First-principles data

crystal  space group  case  method  remark  result
orthorhombic Fe7Co2Al3  Immm  Immm order with 33% unlike pairs  r2SCAN meta-GGA  -  calculated band gap 0.00 eV
PtTl2F6  P-3m1  -  PET-MAD-S 1.6 (machine-learned potential)  -  elastic constant C44 11.37 GPa; Poisson's ratio (Hill average) 0.310; longitudinal speed of sound in a polycrystal 2.478 km/s; transverse speed of sound in a polycrystal 1.300 km/s; elastic Debye temperature 170.2 K
cubic AuAg  Pm-3m  -  WC  doubtful: it includes the strain energy of another functional's geometry  energy relative to the P21/m structure 36.58 meV/atom
MnNi2Sb  P4/mmm  -  DFT (PBEsol)  doubtful: it relaxed to a cell whose proportions differ from the given one's by over 8%  density of states within about 0.4 eV of the Fermi level 0.677 states/eV per atom; largest spin moment on one atom 3.050 μB